zinc-blende ZnS(110) with one H2S per top-layer Zn, one third dissociated to SH + H, surface Zn atom (bonded to 3 S, and to Cl of the adsorbate; 2.1 Å below the adsorbate-free surface's top heavy atom) beside reacted HfCl4 (turned into Cl4H2HfS (with H2S from the slab, on S and Zn)), coverage 0.82 × 10¹⁴ cm⁻²; r2SCAN ΔSCF on r2SCAN+rVV10 geometries (remark: its lab check passed, but had no case like this; the surface is metastable, as it has a lower form; its calibration, in a metal, may not carry over; other products may be lower); BE(Zn 2p3/2) relative to E_vac of the surface prior to adsorption (single-line experimental calibration): 1026.62 eV
hydroxylated (0001) surface of wurtzite ZnO with 5.6 bridging OH groups per nm², surface Zn atom (bonded to 4 O; 1.3 Å below the adsorbate-free surface's top heavy atom) beside the adsorbed product of the step O-H* + Sn(OMe)4 → O-Sn(OMe)3* + MeOH, coverage 0.92 × 10¹⁴ cm⁻²; HSE06 ΔSCF on r2SCAN+rVV10 geometries (remark: its lab check passed, but had no case like this; the slab has an unscreened polarization field; the slab's own field lowers the top's lines by roughly 0.2 eV against the substrate's; its calibration, in a metal, may not carry over; the product may have lower forms); BE(Zn 2p3/2) relative to E_vac of the surface prior to adsorption (single-line experimental calibration): 1024.84 eV
fluorinated (001) surface of monoclinic HfO2 with a bridging F coverage of 7.6 nm⁻², Zn atom (bonded to 2 C, and to O of the surface) of intact adsorbed ZnEt2, coverage 0.95 × 10¹⁴ cm⁻²; r2SCAN ΔSCF on r2SCAN+rVV10 geometries (remark: its lab check passed, but had no case like this; one of several forms of this termination; the surface is metastable, as it has a lower form; its calibration, in a metal, may not carry over); BE(Zn 2p3/2) relative to E_vac of the surface prior to adsorption (single-line experimental calibration): 1027.29 eV